Calculated properties

film of ZnGeAs2(100) on AlGaAs2(001) [zincblende (100)], fit 3
functional: r²SCAN+rVV10 with dielectric-dependent hybrid r²SCAN band edges
remark: not checked against measurements
VBM of ZnGeAs2 relative to AlGaAs2: 0.45 eV
CBM of ZnGeAs2 relative to AlGaAs2: -0.43 eV

film of ZnTe(100) on CuInTe2(001), fit 2
functional: HSE06
remark: not checked against measurements
VBM of ZnTe relative to CuInTe2: -0.51 eV
CBM of ZnTe relative to CuInTe2: 0.69 eV

film of WSe2(0001) on ZnSnAs2(101)
functional: r²SCAN+rVV10 with HSE06 band edges
VBM of WSe2 relative to ZnSnAs2: -0.20 eV
CBM of WSe2 relative to ZnSnAs2: 0.58 eV

film of Cr2O3(0001) on t-HfO2(001)
functional: r²SCAN+rVV10 with HSE06 band edges
VBM of Cr2O3 relative to HfO2: 2.39 eV
CBM of Cr2O3 relative to HfO2: 0.63 eV